Calculations on a Zn atom (bonded to 5 O; 3.33 Å from the defect) at an O vacancy holding one H (charge -1; as H on metal; the missing O was bonded to 1 In and 2 Zn; nearest metals Zn at 1.2 Å, In at 1.8 Å, Zn at 2.0 Å, Zn at 3.2 Å and Zn at 3.3 Å) in amorphous In-Ga-Zn oxide (In:Ga:Zn = 2:1:3) with r²SCAN (remark: not checked against measurements; a learned potential made the glass; it may ionize in a larger cell; metals trap two of the electrons, and in HSE06 such forms are almost never as stable as charge +1; without the cell's charged background, about 0.2 eV higher per unit of positive charge; with the core hole its sign may differ) yield an initial-state chemical shift of the Zn 1s binding energy from its mean in the defect-free film of -0.13 eV and a defect-induced initial-state shift in the Zn 1s binding energy of the same atom of 0.13 eV.